{"formula": "free pair of neutral molybdenum and platinum atoms", "case": "Mo → Pt (at rest), vs. E_lab, classical scattering on the repulsive part of V(r), lowest state found", "xc": "scalar-relativistic r2SCAN", "remark": "not checked against measurements", "nuclear stopping cross section (at 149 eV) [eV Å²]": 327, "nuclear stopping cross section (at 448 eV) [eV Å²]": 662, "nuclear stopping cross section (at 1492 eV) [eV Å²]": 1320, "nuclear stopping cross section (at 4476 eV) [eV Å²]": 2210}
{"formula": "am-InGaZnO4 with a surface OH concentration of 6.9 per nm²", "case": "F atom (bonded to Mo, and to In of the surface; one of 2 alike) of intact adsorbed MoF6, adsorbate coverage of 0.86 per nm²", "xc": "r2SCAN+rVV10", "remark": "one small patch, and a learned potential made the glass; the surface is metastable, as it has a lower form; at best metastable, as a reacted form is lower; a bond of the surface opens", "bond length F-Mo [Å]": 2.09, "bond length F-In (to the surface) [Å]": 2.18, "height above the adsorbate-free surface's top heavy atom [Å]": 0.1}
{"formula": "CH3C(CH2)(CH3)N* on Si-terminated tetragonal MoSi2(112) precovered with 16.9 Si*/nm²", "case": "in-plane cell area 1.24 nm²", "xc": "optB88-vdW//rev-vdW-DF2", "remark": "the same calculation in rev-vdW-DF2 missed its lab check on clean surfaces; the surface itself rearranges; the layer rearranges into a lower form than its reference", "formation energy (against CH4(g), NH3(g) and H2(g)) [eV]": 1.25, "change in adsorption energy from the clean surface (positive if weaker) [eV]": -0.47}
{"formula": "amorphous In-Ga-Zn oxide (In:Ga:Zn = 3:1:2)", "case": "Zn atom (bonded to 4 O at 1.95 to 2.10 Å), defect-free, quenched sample 3", "xc": "r²SCAN", "remark": "such values missed their lab check; a learned potential made the glass", "quadrupole coupling C_Q of ⁶⁷Zn [MHz]": 27.9, "field-gradient asymmetry η": 0.37}
{"formula": "gaseous MoBr5", "case": "name: molybdenum pentabromide", "xc": "binary-encounter-Bethe (BEB) theory on Hartree-Fock orbitals with an ωB97M-V threshold", "remark": "not checked against measurements; its ionization threshold is unsure; Hartree-Fock's electronic state may differ from DFT's", "total electron-impact ionization cross section at 10 eV [Å²]": 0.0885, "total electron-impact ionization cross section at 12 eV [Å²]": 0.827, "total electron-impact ionization cross section at 15 eV [Å²]": 3.94, "total electron-impact ionization cross section at 20 eV [Å²]": 10.0, "total electron-impact ionization cross section at 30 eV [Å²]": 17.1, "total electron-impact ionization cross section at 50 eV [Å²]": 22.2}
{"formula": "beta-Si3N4", "case": "H–Ge complex (H_{i}–Ge_{Si}), charge +1, C1 symmetry, local vibrational mode: the 2nd highest of 4, a bend or wag of H across its bond to N", "xc": "HSE06 at r2SCAN's lattice", "harmonic wavenumber [cm-1]": 1401}
{"formula": "the aqueous equilibrium [Cu(C6H4O2)(H2O)2] + C6H4O2²⁻ ⇌ [Cu(C6H4O2)2]²⁻ + 2 H2O", "case": "ligand, in any protonation state: catecholate", "xc": "PBE0-D3(BJ)/SMD//B3LYP-D4 with 12 explicit outer waters", "remark": "the same calculation in ωB97M-V/SMD missed its lab check; the method's mean absolute error on like measurements is 2.2 log units; a ligand is largely a radical, so the oxidation state is only formal", "log10 of the binding constant at 25 °C": 15.3}
{"formula": "SiMe3Cl adsorbed on a free sheet of graphene", "case": "coverage 0.77 × 10¹⁴ cm⁻², molecular state", "xc": "r2SCAN+rVV10", "deformation energy of the surface [eV]": 0.00, "deformation energy of the adsorbate [eV]": 0.00, "interaction energy of the deformed adsorbate and surface [eV]": -0.36, "nonlocal dispersion term of the adsorption energy [eV]": -0.25}
{"formula": "AlN", "sg": "P63mc", "case": "ordered alloy with Cd on 1 of 8 Al sites, wurtzite structure, neutral Al7CdN8 cell of symmetry P3m1, in tension along [0001], other stresses relaxed", "xc": "HSE06 on r2SCAN geometries", "remark": "on a coarse k-mesh that may miss the band edges", "band gap (from the highest filled to the lowest empty level, so zero if the guest adds carriers, at r2SCAN's highest stress) [eV]": 0.00}
{"formula": "TaN(10-11) surface reaction Ta(NH2)Cl* → Ta(NH)Cl* + H* (ε phase, N-terminated slab)", "xc": "rev-vdW-DF2", "remark": "this method missed its lab check", "activation barrier from the adsorbed reactant [eV]": 0.86}
{"formula": "CNH* dissociation into NH* and C* on the Si-terminated TaSi2(10-12) surface", "xc": "optB88-vdW//rev-vdW-DF2", "remark": "the same calculation in rev-vdW-DF2 missed its lab check; the barrier may be far too high, as the path may not begin at the reactant's lowest pose", "activation barrier from the adsorbed reactant [eV]": 1.12}
{"formula": "ZnO", "case": "vacancy–N complex (VZn–NO), charge -2, spin 1/2, about Cs symmetry, nucleus: Zn with 1 N at 1.91 Å and 3 O at 1.96 to 2.03 Å, 1.91 Å from the atom with the most spin", "xc": "HSE06", "remark": "the isotropic part lacks core polarization", "principal ⁶⁷Zn hyperfine value (smallest in size) [MHz]": -25.6, "principal ⁶⁷Zn hyperfine value (middle in size) [MHz]": -32.1, "principal ⁶⁷Zn hyperfine value (largest in size) [MHz]": -35.6}
{"formula": "Al3Os2", "sg": "I4/mmm, no. 139", "case": "Al interstitial (Al_{i})", "xc": "r2SCAN + dilute-defect thermodynamics", "remark": "not checked against measurements; a host atom left its site as it relaxed", "effective formation energy at low temperature (stoichiometric crystal) [eV]": 5.37}
{"formula": "native copper oxide modeled as Cu2O(100) with 5.6 bridging OH nm⁻²", "case": "isopropoxodimethylaluminium adsorbed, A = 1.43 nm² per cell", "xc": "rev-vdW-DF2//r2SCAN+rVV10", "remark": "not checked against measurements; includes a rearrangement of the surface", "molecular adsorption energy (negative if bound) [eV]": -1.49}
{"formula": "hexagonal La2O3", "sg": "P-3m1, no. 164", "case": "substitutional Y on the La site (YLa), M_tot = 0 μ_B at q = 0, M_tot = 1 μ_B at q = -1", "xc": "DD-r2SCAN", "remark": "the host itself traps this carrier about as well", "transition level above valence band (0/-1) [eV]": 5.64, "transition level below conduction band (0/-1) [eV]": 0.39}
{"formula": "hydroxylated (010) surface of β-Ga2O3 with OH densities of 5.8 nm⁻² (terminal) and 5.8 nm⁻² (bridging)", "case": "surface O atom (bonded to H and Ga, and to Ga of the adsorbate; donating an H bond to O; 0.4 Å below the adsorbate-free surface's top heavy atom; one of 2 alike) beside the adsorbed product of the step (O)2GaEt* + H2O → (O)2Ga(OH)* + C2H6 (earlier: GaEt3 binds at O-H and loses Et as C2H6, then the grafted group loses Et as C2H6 to another O-H), adsorbate coverage of 0.73 per nm²", "xc": "r2SCAN ΔSCF on r2SCAN+rVV10 geometries", "remark": "its lab check passed, but had no case like this; the product may have lower forms", "core-level O 1s binding energy (from the vacuum level of the adsorbate-free surface, calibrated to one measured line) [eV]": 536.88, "core-level O 1s binding-energy shift (relative to the substrate's own line) [eV]": 1.14, "initial-state part of the O 1s shift (relative to the substrate's own line) [eV]": 0.26, "final-state (screening) part of the O 1s shift (relative to the substrate's own line) [eV]": 0.88}